{"compound": "ordered Mg0.2Cd0.8Se", "space_group": "I-4", "system": "Li(Cd)", "method": "hybrid DFT (HSE06)", "remark": "further charges may be stable", "transition level above valence band (+1/-1) [eV]": 0.33, "transition level below conduction band (+1/-1) [eV]": 1.61}